First-principles data

the gas-phase abstraction SiH2(CH3)2 + OH → SiH(CH3)2 + H2O by transition-state theory with Eckart tunneling on PW6B95-D3(BJ)//ωB97X-D3(BJ) (remark: overstated, as the saddle lies below the reactants) -> log10 of the rate constant in cm³ molecule⁻¹ s⁻¹ (100 °C, high-pressure limit) -10.6, log10 of the rate constant in cm³ molecule⁻¹ s⁻¹ (200 °C, high-pressure limit) -10.8, log10 of the rate constant in cm³ molecule⁻¹ s⁻¹ (300 °C, high-pressure limit) -10.8, log10 of the rate constant in cm³ molecule⁻¹ s⁻¹ (400 °C, high-pressure limit) -10.9
gas-phase silylation Pt(acac)2 + SiH4 → Pt(SiH3)(acac) + Hacac, Hacac: acetylacetone (enol), acac: acetylacetonate by transition-state theory with Eckart tunneling on r2SCAN-D4//ωB97X-D3(BJ) (remark: not checked against measurements; a far lower saddle may exist) -> log10 of the rate constant in cm³ molecule⁻¹ s⁻¹ (100 °C, high-pressure limit) -26.5, log10 of the rate constant in cm³ molecule⁻¹ s⁻¹ (200 °C, high-pressure limit) -23.5, log10 of the rate constant in cm³ molecule⁻¹ s⁻¹ (300 °C, high-pressure limit) -21.4, log10 of the rate constant in cm³ molecule⁻¹ s⁻¹ (400 °C, high-pressure limit) -20.0
metathesis reaction IrF$_{6}$ + Al(C$_{2}$H$_{5}$)$_{3}$ → Ir(C$_{2}$H$_{5}$)F$_{5}$ + Al(C$_{2}$H$_{5}$)$_{2}$F in the gas phase by transition-state theory with Eckart tunneling on PBE0-D3(BJ)//ωB97X-D3(BJ) (remark: not checked against measurements; in ωB97M-V at 300 °C it's limited by collisions, so only an upper bound; overstated, as the saddle lies below the reactants; the pair may be trapped as a complex; strong spin-orbit coupling is left out) -> log10 of the rate constant in cm³ molecule⁻¹ s⁻¹ (100 °C, high-pressure limit) -9.6, log10 of the rate constant in cm³ molecule⁻¹ s⁻¹ (200 °C, high-pressure limit) -9.6, log10 of the rate constant in cm³ molecule⁻¹ s⁻¹ (300 °C, high-pressure limit) -9.5, log10 of the rate constant in cm³ molecule⁻¹ s⁻¹ (400 °C, high-pressure limit) -9.5
protolytic elimination of H$_{2}$ from SiH$_{2}$Cl$_{2}$ + HCOOH to form SiHCl$_{2}$OCHO in the gas phase by transition-state theory with Eckart tunneling on PW6B95-D3(BJ)//ωB97X-D3(BJ) (remark: the same calculation in ωB97M-V missed its lab check on rates) -> log10 of the rate constant in cm³ molecule⁻¹ s⁻¹ (100 °C, high-pressure limit) -27.0, log10 of the rate constant in cm³ molecule⁻¹ s⁻¹ (200 °C, high-pressure limit) -24.5, log10 of the rate constant in cm³ molecule⁻¹ s⁻¹ (300 °C, high-pressure limit) -22.8, log10 of the rate constant in cm³ molecule⁻¹ s⁻¹ (400 °C, high-pressure limit) -21.6
gas-phase protolysis Ru(EtCp)2 + HI → Ru(EtCp)I + EtCpH, EtCpH: 1-ethylcyclopentadiene by transition-state theory with Eckart tunneling on PW6B95-D3(BJ)//ωB97X-D3(BJ) (remark: the same calculation in ωB97M-V missed its lab check on rates) -> log10 of the rate constant in cm³ molecule⁻¹ s⁻¹ (100 °C, high-pressure limit) -29.2, log10 of the rate constant in cm³ molecule⁻¹ s⁻¹ (200 °C, high-pressure limit) -24.9, log10 of the rate constant in cm³ molecule⁻¹ s⁻¹ (300 °C, high-pressure limit) -22.8, log10 of the rate constant in cm³ molecule⁻¹ s⁻¹ (400 °C, high-pressure limit) -21.4
protolytic elimination of H$_{2}$ from AlH(CH$_{3}$)$_{2}$ + H$_{2}$O$_{2}$ to form Al(CH$_{3}$)$_{2}$(OOH) in the gas phase by transition-state theory with Eckart tunneling on CCSD(T)//ωB97X-D3(BJ) (remark: the same calculation in ωB97M-V missed its lab check on rates; overstated, as the saddle lies below the reactants) -> log10 of the rate constant in cm³ molecule⁻¹ s⁻¹ (100 °C, high-pressure limit) -12.1, log10 of the rate constant in cm³ molecule⁻¹ s⁻¹ (200 °C, high-pressure limit) -12.4, log10 of the rate constant in cm³ molecule⁻¹ s⁻¹ (300 °C, high-pressure limit) -12.7, log10 of the rate constant in cm³ molecule⁻¹ s⁻¹ (400 °C, high-pressure limit) -12.8
protolytic elimination of HCl from MoCl$_{5}$ + H$_{2}$O$_{2}$ to form Mo(OOH)Cl$_{4}$ in the gas phase by transition-state theory with Eckart tunneling on CCSD(T)//ωB97X-D3(BJ) (remark: the same calculation in ωB97M-V missed its lab check on rates; its basis overbinds saddles with such heavy atoms, so the barrier is probably too low) -> log10 of the rate constant in cm³ molecule⁻¹ s⁻¹ (100 °C, high-pressure limit) -18.0, log10 of the rate constant in cm³ molecule⁻¹ s⁻¹ (200 °C, high-pressure limit) -17.3, log10 of the rate constant in cm³ molecule⁻¹ s⁻¹ (300 °C, high-pressure limit) -16.8, log10 of the rate constant in cm³ molecule⁻¹ s⁻¹ (400 °C, high-pressure limit) -16.4
gas-phase silylation Ir(C2H4)2Cp + SiH4 → Ir(C2H4)2(SiH3) + CpH by transition-state theory with Eckart tunneling on PBE0-D3(BJ)//ωB97X-D3(BJ) (remark: not checked against measurements) -> log10 of the rate constant in cm³ molecule⁻¹ s⁻¹ (100 °C, high-pressure limit) -28.3, log10 of the rate constant in cm³ molecule⁻¹ s⁻¹ (200 °C, high-pressure limit) -25.1, log10 of the rate constant in cm³ molecule⁻¹ s⁻¹ (300 °C, high-pressure limit) -23.0, log10 of the rate constant in cm³ molecule⁻¹ s⁻¹ (400 °C, high-pressure limit) -21.6
metathesis reaction NbCl$_{5}$ + AlH$_{3}$ → NbHCl$_{4}$ + AlH$_{2}$Cl in the gas phase by transition-state theory with Eckart tunneling on PW6B95-D3(BJ)//ωB97X-D3(BJ) (remark: not checked against measurements; in ωB97M-V at 300 °C it's limited by collisions, so only an upper bound; overstated, as the saddle lies below the reactants) -> log10 of the rate constant in cm³ molecule⁻¹ s⁻¹ (100 °C, high-pressure limit) -9.4, log10 of the rate constant in cm³ molecule⁻¹ s⁻¹ (200 °C, high-pressure limit) -9.3, log10 of the rate constant in cm³ molecule⁻¹ s⁻¹ (300 °C, high-pressure limit) -9.3, log10 of the rate constant in cm³ molecule⁻¹ s⁻¹ (400 °C, high-pressure limit) -9.2
protolytic elimination of CH$_{4}$ from AlH(CH$_{3}$)$_{2}$ + HCl to form AlH(CH$_{3}$)Cl in the gas phase by transition-state theory with Eckart tunneling on ωB97M-V//ωB97X-D3(BJ) (remark: this method missed its lab check on rates) -> log10 of the rate constant in cm³ molecule⁻¹ s⁻¹ (100 °C, high-pressure limit) -13.5, log10 of the rate constant in cm³ molecule⁻¹ s⁻¹ (200 °C, high-pressure limit) -13.4, log10 of the rate constant in cm³ molecule⁻¹ s⁻¹ (300 °C, high-pressure limit) -13.3, log10 of the rate constant in cm³ molecule⁻¹ s⁻¹ (400 °C, high-pressure limit) -13.1
metathesis reaction ZrCl$_{4}$ + SiH$_{2}$I$_{2}$ → ZrCl$_{3}$I + SiH$_{2}$ClI in the gas phase by transition-state theory with Eckart tunneling on ωB97M-V//ωB97X-D3(BJ) (remark: not checked against measurements) -> log10 of the rate constant in cm³ molecule⁻¹ s⁻¹ (100 °C, high-pressure limit) -26.3, log10 of the rate constant in cm³ molecule⁻¹ s⁻¹ (200 °C, high-pressure limit) -23.9, log10 of the rate constant in cm³ molecule⁻¹ s⁻¹ (300 °C, high-pressure limit) -22.3, log10 of the rate constant in cm³ molecule⁻¹ s⁻¹ (400 °C, high-pressure limit) -21.1
the gas-phase oxidative addition Ru(CO)3 + H2 → RuH2(CO)3 by transition-state theory with Eckart tunneling on CCSD(T)//ωB97X-D3(BJ) (remark: the same calculation in ωB97M-V missed its lab check on rates; in ωB97M-V at 300 °C it's limited by collisions, so only an upper bound; overstated, as the saddle lies below the reactants; may be far slower at low pressure; its basis overbinds saddles with such heavy atoms, so the barrier is probably too low) -> log10 of the rate constant in cm³ molecule⁻¹ s⁻¹ (100 °C, high-pressure limit) -8.8, log10 of the rate constant in cm³ molecule⁻¹ s⁻¹ (200 °C, high-pressure limit) -8.8, log10 of the rate constant in cm³ molecule⁻¹ s⁻¹ (300 °C, high-pressure limit) -8.7, log10 of the rate constant in cm³ molecule⁻¹ s⁻¹ (400 °C, high-pressure limit) -8.7
gas-phase protolysis MnCp2 + N2H4 → Mn(NH2NH)Cp + CpH by transition-state theory with Eckart tunneling on r2SCAN-D4//ωB97X-D3(BJ) (remark: the same calculation in ωB97M-V missed its lab check on rates; a ground state's spin is unsure) -> log10 of the rate constant in cm³ molecule⁻¹ s⁻¹ (100 °C, high-pressure limit) -20.7, log10 of the rate constant in cm³ molecule⁻¹ s⁻¹ (200 °C, high-pressure limit) -19.3, log10 of the rate constant in cm³ molecule⁻¹ s⁻¹ (300 °C, high-pressure limit) -18.3, log10 of the rate constant in cm³ molecule⁻¹ s⁻¹ (400 °C, high-pressure limit) -17.6
the gas-phase reaction Hf(CH3O)3Cp + HOSiH2OSiH2OH → Hf(OSiH2OSiH2OH)(CH3O)2Cp + CH3OH, second reactant: a molecular model of a pair of neighbouring silanols; surface modeled: silica by transition-state theory with Eckart tunneling on PBE0-D3(BJ)//ωB97X-D3(BJ) (remark: not checked against measurements; a proton relay through the neighboring OH wasn't searched, and can be far lower; overstated, as the saddle lies below the reactants) -> log10 of the rate constant in cm³ molecule⁻¹ s⁻¹ (100 °C, high-pressure limit) -10.7, log10 of the rate constant in cm³ molecule⁻¹ s⁻¹ (200 °C, high-pressure limit) -12.2, log10 of the rate constant in cm³ molecule⁻¹ s⁻¹ (300 °C, high-pressure limit) -13.2, log10 of the rate constant in cm³ molecule⁻¹ s⁻¹ (400 °C, high-pressure limit) -13.9
gas-phase ligand exchange Ru(EtCp)(dmpd) + Al(CH3)3 → Ru(EtCp)(CH3) + Al(dmpd)(CH3)2, dmpd: 2,4-dimethylpentadienyl by transition-state theory with Eckart tunneling on r2SCAN-D4//ωB97X-D3(BJ) (remark: not checked against measurements; in ωB97M-V at 300 °C it's limited by the products' separation, so only an upper bound) -> log10 of the rate constant in cm³ molecule⁻¹ s⁻¹ (100 °C, high-pressure limit) -45.1, log10 of the rate constant in cm³ molecule⁻¹ s⁻¹ (200 °C, high-pressure limit) -37.0, log10 of the rate constant in cm³ molecule⁻¹ s⁻¹ (300 °C, high-pressure limit) -31.7, log10 of the rate constant in cm³ molecule⁻¹ s⁻¹ (400 °C, high-pressure limit) -28.0
vapor-phase NH$_{3}$ addition to MoO$_{2}$Cl$_{2}$ producing Mo(NH$_{2}$O)(OH)Cl$_{2}$ by transition-state theory with Eckart tunneling on PW6B95-D3(BJ)//ωB97X-D3(BJ) (remark: not checked against measurements; spin-contaminated; part of the path wasn't followed, so the barrier may be higher; needs a change of spin, so may be far slower; may be far slower at low pressure) -> log10 of the rate constant in cm³ molecule⁻¹ s⁻¹ (100 °C, singlet path, high-pressure limit) -56.7, log10 of the rate constant in cm³ molecule⁻¹ s⁻¹ (200 °C, singlet path, high-pressure limit) -47.7, log10 of the rate constant in cm³ molecule⁻¹ s⁻¹ (300 °C, singlet path, high-pressure limit) -41.7, log10 of the rate constant in cm³ molecule⁻¹ s⁻¹ (400 °C, singlet path, high-pressure limit) -37.5
gas-phase silylation Rh(acac)(cod) + Si2H6 → Rh(SiH3)(cod) + SiH3OC(CH3)(CHC(CH3)(O)), acac: acetylacetonate, cod: 1,5-cyclooctadiene by transition-state theory with Eckart tunneling on r2SCAN-D4//ωB97X-D3(BJ) (remark: not checked against measurements; a far lower saddle may exist) -> log10 of the rate constant in cm³ molecule⁻¹ s⁻¹ (100 °C, high-pressure limit) -23.7, log10 of the rate constant in cm³ molecule⁻¹ s⁻¹ (200 °C, high-pressure limit) -20.8, log10 of the rate constant in cm³ molecule⁻¹ s⁻¹ (300 °C, high-pressure limit) -19.8, log10 of the rate constant in cm³ molecule⁻¹ s⁻¹ (400 °C, high-pressure limit) -19.1
the gas-phase reaction Ru(cyclo[CHCHCHCHN])(EtCp) + C6H5OH → Ru(OC6H5)(EtCp) + cyclo[CHCHCHCHNH], second reactant: a molecular model of a phenolic hydroxyl; surface modeled: an oxidised carbon mask, or a resist by transition-state theory with Eckart tunneling on PW6B95-D3(BJ)//ωB97X-D3(BJ) (remark: not checked against measurements) -> log10 of the rate constant in cm³ molecule⁻¹ s⁻¹ (100 °C, high-pressure limit) -29.2, log10 of the rate constant in cm³ molecule⁻¹ s⁻¹ (200 °C, high-pressure limit) -26.3, log10 of the rate constant in cm³ molecule⁻¹ s⁻¹ (300 °C, high-pressure limit) -24.5, log10 of the rate constant in cm³ molecule⁻¹ s⁻¹ (400 °C, high-pressure limit) -23.2
the gas-phase reaction Hf(MeCp)2(CH3)2 + HOSiH2OSiH2OH → Hf(OSiH2OSiH2OH)(MeCp)(CH3)2 + MeCpH, second reactant: a molecular model of a pair of neighbouring silanols; surface modeled: silica; MeCpH: 1-methylcyclopentadiene by transition-state theory with Eckart tunneling on PW6B95-D3(BJ)//ωB97X-D3(BJ) (remark: not checked against measurements; a proton relay through the neighboring OH wasn't searched, and can be far lower; another of the model's groups binds in the highest saddle, which may lie too low; part of the path wasn't followed, so the barrier may be higher) -> log10 of the rate constant in cm³ molecule⁻¹ s⁻¹ (100 °C, high-pressure limit) -24.3, log10 of the rate constant in cm³ molecule⁻¹ s⁻¹ (200 °C, high-pressure limit) -22.8, log10 of the rate constant in cm³ molecule⁻¹ s⁻¹ (300 °C, high-pressure limit) -21.9, log10 of the rate constant in cm³ molecule⁻¹ s⁻¹ (400 °C, high-pressure limit) -21.1
the gas-phase protolysis WH2Cp2 + HI → WHCp2I + H2 by transition-state theory with Eckart tunneling on ωB97M-V//ωB97X-D3(BJ) (remark: this method missed its lab check on rates) -> log10 of the rate constant in cm³ molecule⁻¹ s⁻¹ (100 °C, high-pressure limit) -25.3, log10 of the rate constant in cm³ molecule⁻¹ s⁻¹ (200 °C, high-pressure limit) -22.7, log10 of the rate constant in cm³ molecule⁻¹ s⁻¹ (300 °C, high-pressure limit) -20.9, log10 of the rate constant in cm³ molecule⁻¹ s⁻¹ (400 °C, high-pressure limit) -19.7
gas-phase ligand exchange via proton transfer Rh(CH$_{2}$CHCH$_{2}$)$_{3}$ + (CH$_{3}$)$_{3}$CNH$_{2}$ → Rh((CH$_{3}$)$_{3}$CNH)(CH$_{2}$CHCH$_{2}$)$_{2}$ + CH$_{3}$CHCH$_{2}$ by transition-state theory with Eckart tunneling on r2SCAN-D4//ωB97X-D3(BJ) (remark: the same calculation in ωB97M-V missed its lab check on rates) -> log10 of the rate constant in cm³ molecule⁻¹ s⁻¹ (100 °C, high-pressure limit) -25.7, log10 of the rate constant in cm³ molecule⁻¹ s⁻¹ (200 °C, high-pressure limit) -23.7, log10 of the rate constant in cm³ molecule⁻¹ s⁻¹ (300 °C, high-pressure limit) -22.4, log10 of the rate constant in cm³ molecule⁻¹ s⁻¹ (400 °C, high-pressure limit) -21.5
metathesis reaction MoCl$_{4}$ + Zn(C$_{2}$H$_{5}$)$_{2}$ → Mo(C$_{2}$H$_{5}$)Cl$_{3}$ + Zn(C$_{2}$H$_{5}$)Cl in the gas phase by transition-state theory with Eckart tunneling on ωB97M-V//ωB97X-D3(BJ) (remark: not checked against measurements; a lower saddle may exist; overstated, as the saddle lies below the reactants) -> log10 of the rate constant in cm³ molecule⁻¹ s⁻¹ (100 °C, high-pressure limit) -14.6, log10 of the rate constant in cm³ molecule⁻¹ s⁻¹ (200 °C, high-pressure limit) -14.8, log10 of the rate constant in cm³ molecule⁻¹ s⁻¹ (300 °C, high-pressure limit) -14.9, log10 of the rate constant in cm³ molecule⁻¹ s⁻¹ (400 °C, high-pressure limit) -14.9
the gas-phase protolysis B(CH3)3 + HCl → BCl(CH3)2 + CH4 by transition-state theory with Eckart tunneling on r2SCAN-D4//ωB97X-D3(BJ) (remark: the same calculation in ωB97M-V missed its lab check on rates) -> log10 of the rate constant in cm³ molecule⁻¹ s⁻¹ (100 °C, high-pressure limit) -21.8, log10 of the rate constant in cm³ molecule⁻¹ s⁻¹ (200 °C, high-pressure limit) -20.0, log10 of the rate constant in cm³ molecule⁻¹ s⁻¹ (300 °C, high-pressure limit) -18.8, log10 of the rate constant in cm³ molecule⁻¹ s⁻¹ (400 °C, high-pressure limit) -17.9
the gas-phase abstraction MoBr4 + CH3 → MoBr3 + CH3Br by transition-state theory with Eckart tunneling on PBE0-D3(BJ)//ωB97X-D3(BJ) (remark: not checked against measurements) -> log10 of the rate constant in cm³ molecule⁻¹ s⁻¹ (100 °C, high-pressure limit) -13.7, log10 of the rate constant in cm³ molecule⁻¹ s⁻¹ (200 °C, high-pressure limit) -13.3, log10 of the rate constant in cm³ molecule⁻¹ s⁻¹ (300 °C, high-pressure limit) -13.1, log10 of the rate constant in cm³ molecule⁻¹ s⁻¹ (400 °C, high-pressure limit) -12.9